DFT results

Q: What does AM05 give for orthorhombic SrCaGeS$_4$ [Fdd2] (remark: doubtful: it includes the strain energy of another functional's geometry)?
A: The heat of formation is -1.33 eV/atom.

Task: estimate the MACE-MPA-0 (machine-learned potential) result for monoclinic BaSr$_3$Cu$_2$Si$_4$O$_{14}$ [Cm].
Answer: bulk modulus B 83 GPa

Q: What does HLE17 give for the (10$\bar{1}$0) facet of hexagonal Mg$_3$PdGa$_2$Al$_3$ [P$\bar{6}$2m] (17.8 Å film)?
A: The density of states N(E) averaged over approximately E$_F$ ± 0.2 eV is 0.387 states/eV per atom.

Task: estimate the PBEsol result for orthorhombic WRh$_2$Co [Amm2].
Answer: a-axis lattice constant 4.236 Å, lattice constant b 5.365 Å and c-axis lattice parameter 9.212 Å

Q: What does rVV10 give for the (010) facet of monoclinic PtPdTe$_2$Se$_2$ [Pc] (13.0 Å film)?
A: The workfunction is 4.59 eV.

Task: estimate the r²SCAN+rVV10 result for a Pd substitutional on Rh (Pd$_\text{Rh}$) in cubic RhPtGe [F$\bar{4}$3m] (1 in 8).
Answer: substitution energy -0.03 eV

Q: What does PBEsol give for tetragonal Cu$_2$HgSiS$_4$ [I$\bar{4}$2m]?
A: The heat of formation is -0.44 eV/atom.

Q: What does PBEsol give for the (111) facet of cubic Mn$_8$N [Fm$\bar{3}$m] (16.5 Å film) (remark: doubtful)?
A: The average nearest-neighbor distance ⟨d$_{NN}$⟩ is 2.006 Å, the slab thickness between the outermost nuclei is 14.44 Å and the smallest interatomic separation is 1.853 Å.

Q: What does optB86b-vdW give for Sc substituting for Cu in stannite Cu2CdSnSe4 [I-42m] (1 in 10) (remark: doubtful: it includes the strain energy of another functional's geometry)?
A: The substitution energy is -1.72 eV.

Q: What does HSEsol give for orthorhombic Cu$_2$SiSeTe$_2$ [Cmc2$_1$]?
A: The computed lowest direct bandgap is 1.198 eV.

Task: estimate the r²SCAN+rVV10 result for a Mn substitutional on Fe (Mn$_\text{Fe}$) in tetragonal YFeIrSi$_2$ [I$\bar{4}$m2] (1 in 5).
Answer: substitution energy -0.56 eV

Task: estimate the vdW-DF3-opt2 result for AlGa3P2As2 [I4/mmm].
Answer: mean atomic volume 18.0 Å³/atom